According to hybrid DFT (HSE06), Th2N2Te [I4/mmm] has a formation energy of -1.98 eV atom⁻¹.
At the hybrid DFT (HSE06) level, K27Li5Si32 [P1] shows a formation energy of -0.09 eV atom⁻¹.
At the DFT (r2SCAN) level, Ti3AlGeSi4 [I41/amd] shows a formation energy of -0.54 eV atom⁻¹.
At the DFT (r2SCAN) level, aluminium trifluoride [P21/m] shows a formation energy of -3.85 eV atom⁻¹. Experiment gives AlF3 (R-3c) a formation enthalpy of -1510.4 kJ/mol (single crystal, 298.15 K, fluorine combustion calorimetry).
At the DFT (r2SCAN) level, MgZnO2 [P2/m] shows a formation energy of -2.17 eV atom⁻¹.
According to DFT (r2SCAN), NaCu5S3 [Cmcm] has a formation energy of -0.42 eV atom⁻¹.
At the DFT (r2SCAN) level, inverse spinel magnesium orthostannate [Imma] shows a formation energy of -2.50 eV atom⁻¹.
At the DFT (r2SCAN) level, Tl2Pt2O7 [Fd-3m] shows a formation energy of -0.85 eV atom⁻¹.
According to r2SCAN+rVV10, ordered BaTe0.5S0.5 [R-3m] has a formation energy of -2.25 eV atom⁻¹.
At the r2SCAN+D4 level, GeSe [Ama2] shows a formation energy of -0.20 eV atom⁻¹. Measurements on GeSe (Pnma) find a formation enthalpy of -50.3 kJ/mol (298.15 K).
According to r2SCAN+rVV10, Cs2Cu2TiSnO6 [P21/m] has a formation energy of -1.85 eV atom⁻¹.
At the DFT (r2SCAN) level, MgMnSc4S8 [F-43m] shows a formation energy of -1.99 eV atom⁻¹.
According to DFT (r2SCAN), Pr2PdSnO7 [Imma] has a formation energy of -2.38 eV atom⁻¹.
At the vdW-DF3-opt2 level, dialuminum trisulfide [P-3m1] shows a formation energy of -1.13 eV atom⁻¹. Measurements on Al2S3 (P61) find a formation enthalpy of -172.9 kcal/mol (298 K, combustion microbomb calorimetry).
At the r2SCAN+U level, Sr16Co7PdMo8O48 [P-1] shows a formation energy of -2.47 eV atom⁻¹.
At the DFT (r2SCAN) level, Ba3LaBC25F5 [P1] shows a formation energy of -0.93 eV atom⁻¹.
At the DFT (r2SCAN) level, Mg3Al2Si3O12 [Ia-3d] shows a formation energy of -3.11 eV atom⁻¹. In the lab, Mg3Al2Si3O12 (Ia-3d) shows a formation enthalpy of -6286.5 kJ/mol (pyrope, 298 K, assessed for consistency with phase equilibria).
At the DFT (r2SCAN) level, YAlN2 [Fdd2] shows a formation energy of -1.54 eV atom⁻¹.
According to r2SCANh, PbCu16Zn8Ge7S32 [P-4] has a formation energy of -0.59 eV atom⁻¹.
At the DFT (r2SCAN) level, YZr2N3 [P-3m1] shows a formation energy of -1.96 eV atom⁻¹.
According to DFT-PBEsol, Sc15Ru8OsPt7Si [Cm] has a formation energy of -0.87 eV atom⁻¹.
According to DFT (r2SCAN), Mg2CoGe6 [Cmce] has a formation energy of 0.00 eV atom⁻¹.
According to DFT-PBEsol, Na2Sn2(SO4)3 [I213] has a formation energy of -1.61 eV atom⁻¹.
According to DFT (r2SCAN), Ge2Si [P-42m] has a formation energy of 0.01 eV atom⁻¹.